Calculated properties

a-InGaZnO$_4$ at a low density of 5.24 g/cm³, O atom (bonded to 1 In and 2 Zn; 3.47 Å from the defect) at interstitial H (charge +1; as a hydroxyl; nearest metals Zn at 2.4 Å, In at 2.5 Å, In at 2.7 Å, In at 2.7 Å and Zn at 3.6 Å) | r²SCAN (remark: not checked against measurements; a learned potential made the glass; without the cell's charged background, about 0.2 eV higher per unit of positive charge; with the core hole its sign may differ) | initial-state contribution to the O 1s binding energy shift from the average over O atoms in the defect-free film: -0.65 eV | initial-state O 1s core-level shift (CLS) from the same atom's binding energy in the pristine structure: 0.06 eV
amorphous In-Ga-Zn oxide (In:Ga:Zn = 2:3:1), O atom (bonded to 1 In and 2 Ga; 3.52 Å from the defect) at an O vacancy holding two H (charge +2; as one H on metal and a hydroxyl; the missing O was bonded to 1 In and 2 Ga; nearest metals Ga at 2.0 Å, In at 2.0 Å, Ga at 2.5 Å, Zn at 3.5 Å and Ga at 3.5 Å) | r²SCAN (remark: not checked against measurements; a learned potential made the glass; without the cell's charged background, about 0.2 eV higher per unit of positive charge; with the core hole its sign may differ) | initial-state contribution to the O 1s binding energy shift from the average over O atoms in the defect-free film: -0.04 eV | initial-state O 1s core-level shift (CLS) from the same atom's binding energy in the pristine structure: 0.13 eV